Calculated properties

formula & symmetry & case & functional & result \\
\hline
Mg3Al2N4 & C2/c & +1.5% uniaxial strain along [001] & DFT (PBE) & longest Al–X distance (X = first-shell neighbor) 1.945 angstrom; average transverse strain -0.377 % \\
AlGa$_5$Sb$_6$ & #21 & - & DFT (PBE) & longest Al–X distance (X = first-shell neighbor) 2.697 angstrom \\